First-principles data

V₁₂AuGa₃ [Pmmm], neutral gallium vacancy (Vac_Ga) (site 2 of 2), 32-atom supercell, referenced to the pure elements
functional: PET-OMat-S (machine-learned potential)
defect formation enthalpy ΔHf: 3.4 eV

Ga4Al3Sb7 [R3], neutral Ga vacancy (site 1 of 2), 28-atom cell, from the pure elements
functional: GGA-PBEsol
defect formation enthalpy ΔHf: 2.3 eV